When Zr(B) in Al₇BN₈ (Cm, #8) (atomically ordered alloy) is calculated with r2SCAN with HSE06 band edges (remark: such peaks were too low in GaN; this method missed its lab check on levels), the photoluminescence peak energy for radiative recombination of a valence-band hole with the defect in charge state 0 is 3.42 eV.
When the protonolysis reaction NbCl₅ + (CH₃)₂NNH₂ → Nb(CH₃N(CH₃)NH)Cl₄ + HCl in the gas phase is calculated with ωB97X-D3(BJ), the Nb–Cl interatomic distance for the bond that reacts in the first reactant is 2.30 angstrom, the MBO(Nb–Cl) for the reacting bond in the first reactant is 1.13, the atomic charge of Nb in the first reactant from Hirshfeld population analysis is 0.74 e, the length of the reacting H–N bond in the second reactant is 1.01 angstrom and the MBO of the reacting H–N bond in reactant 2 is 0.99.
When the gas-phase ligand exchange InF3 + Si2H6 → InHF2 + SiH3SiH2F is calculated with ωB97M-V//ωB97X-D3(BJ), the Eckart tunneling correction factor for the highest transition state at 100 °C is 1, the Eckart tunneling correction factor for the highest transition state at 200 °C is 1, the Eckart tunneling correction factor for the highest transition state at 300 °C is 1 and the Eckart tunneling correction factor for the highest transition state at 400 °C is 1.
We ran r2SCAN with semicore states on an O atom (bonded to 3 Ga at 1.85 to 1.90 Å) (the higher in coupling of 2 such) in amorphous multicomponent oxide with In, Ga and Zn cations in a mole ratio of 2:3:1 (pristine, quenched model 1) (remark: such values missed their lab check; a learned potential made the glass) and found that its ¹⁷O NMR quadrupolar coupling parameter C_Q is 6.11 MHz.
When gaseous AlCl2(SH) (name: dichloro(sulfanyl)aluminium) is calculated with CCSD(T)//ωB97X-D3(BJ) (remark: not checked against measurements), the ionization energy without geometry relaxation is 10.66 eV, the first adiabatic ionization energy is 10.13 eV, the electron affinity E(optimized neutral) − E(optimized anion) is 1.13 eV and the VDE (anion) is 2.31 eV.
When YNiGa₂ (Cmcm, #63) (r²SCAN geometry, a < c < b setting) is calculated with LAK + Boltzmann transport with a constant mean free path (remark: not checked against measurements), the three-axis average of the transverse orbital MR at a field-mean free path product of 100 T nm is 0.98 %, the three-axis average of the transverse orbital MR at a field-mean free path product of 1000 T nm is 23 %, the orbital Δρ_∥/ρ_0 averaged over three axes at Bℓ = 100 T·nm is 0.24 % and the orbital Δρ_∥/ρ_0 averaged over three axes at Bℓ = 1000 T·nm is 6.6 %.
When Nᵢ in monoclinic hafnium oxide (charge +2, spin 1/2, about C1 symmetry, nucleus: Hf with 7 O at 2.06 to 2.27 Å and 1 N at 2.40 Å, 2.4 Å from the atom with the most spin) is calculated with DD-PBE0 on HSE06 geometries (remark: the isotropic part lacks core polarization), the ¹⁷⁷Hf isotropic hyperfine parameter a_iso is -7.95 MHz and the dipolar ¹⁷⁷Hf hyperfine coupling constant T (A∥ = a_iso + 2T) is -0.66 MHz.
When the reaction CH3C(CH3)NCCH2* → CH3C(CH3)NC* + CH2* on Ni/Si-terminated NiSi(111) is calculated with rev-vdW-DF2 (remark: not checked against measurements), the reaction energy for separately adsorbed reactants and products is -0.20 eV.
We ran PBE0-D3(BJ)//ωB97X-D3(BJ) on the electron-induced fragmentation of gas-phase BBr into Br⁺, a neutral boron atom and 2 outgoing electrons (remark: not checked against measurements) and found that its thermochemical reaction threshold ΔE(0 K) is 16.16 eV.
When the mean spectrum of 8 random O atoms in amorphous multicomponent oxide with In, Ga and Zn cations in a mole ratio of 1:1:2 (pristine, quenched model 1, 1 eV broadening, energies calibrated against the measured ZnO peak) is calculated with r2SCAN with a full core hole (remark: not checked against measurements; a learned potential made the glass), the σ_peak of the O K-edge absorption (single peak) is 0.92 Mb.
When RhCl₃* + Al* → AlCl* + RhCl₂* on RhAl(110) (mixed Al/Rh termination) is calculated with optB88-vdW//rev-vdW-DF2 (remark: the same calculation in rev-vdW-DF2 missed its lab check; a lower minimum lies just before the saddle; no saddle was found on the path; the top lies below the separated reactants or products), the ΔE_max of the proposed path vs. separately adsorbed reactants is -0.46 eV.
When AsMe3 adsorbed on α-cristobalite SiO2(101) with 4.9 single silanols per nm² (coverage 0.61 × 10¹⁴ cm⁻², molecular state) is calculated with r2SCAN+rVV10, the Bader net charge on the adsorbed molecule or its fragments is 0.09 e and the shift in the local vacuum level above the surface upon adsorption is -0.37 eV.
When wurtzite GaN with Li on 12.5% of the cation sites and Hf on 25% of the cation sites (stress-free, one quasi-random Ga30Hf12Li6N48 cell) is calculated with HSE06 hybrid DFT (remark: not checked against measurements), the v_L along c at constant D is 5.41 km/s.
We ran HSE06 on r2SCAN geometries on an In atom (bonded to 4 O and 1 H; to 4 O without the defect; 1.86 Å from the defect) at interstitial H (charge -1; as H on metal; nearest metals Zn at 1.6 Å, In at 1.9 Å, Zn at 2.7 Å, Zn at 2.8 Å and Zn at 2.8 Å) in amorphous In-Zn-O with In:Zn = 1:2 (remark: such values missed their lab check, which had only other elements; a learned potential made the glass; the structure isn't a minimum in HSE06; usually not the lowest form at this charge; the sign means little, as η is near 1) and found that its ¹¹⁵In quadrupolar coupling constant C_Q is 321 MHz.
When the tetragonal (P42/nmc) phase of ZrO₂ with cation-site Sc on 3.12% of cation sites and anion-site F on 1.56% of anion sites (zero pressure, one Zr₃₁ScO₆₃F SQS) is calculated with r2SCAN+rVV10, the mean Z* of Sc is 4.03 e, the mean Z* of Zr is 5.43 e, the mean Z* of O is -2.71 e and the mean Z* of F is -1.61 e.
When Ta (Im-3m) (under a constant hydrostatic pressure of 4 GPa, in tension along [100], other stresses relaxed, stress and strain counted from the hydrostatic state) is calculated with r2SCAN meta-GGA, the relative change in volume ΔV/V_0 under 15% tensile strain is 3.9 %, the relative change in volume ΔV/V_0 under 16.5% tensile strain is 4.2 %, the relative change in volume ΔV/V_0 under 17.5% tensile strain is 4.3 %, the relative change in volume ΔV/V_0 under 18.1% tensile strain is 4.4 %, the relative change in volume ΔV/V_0 under 18.8% tensile strain is 4.4 % and the relative change in volume ΔV/V_0 under 20% tensile strain is 4.5 %.